Computed values

At the DFT-PBEsol level, TiMo (space group Pm-3m) shows a formation energy of -0.04 eV/atom. At the DFT-PBEsol level, boron trihydride (space group Pm-3m) shows a formation energy of 0.38 eV/atom. According to DFT-PBE, MoZr<sub>2</sub>C<sub>2</sub>N (space group P3m1) (remark: doubtful: it includes the strain energy of another functional's geometry) has a formation energy of -0.87 eV/atom. At the PET-OMAD-S (machine-learned potential) level, CaAl<sub>2</sub>Si<sub>2</sub> (space group P-3m1) shows a formation energy of -0.30 eV/atom.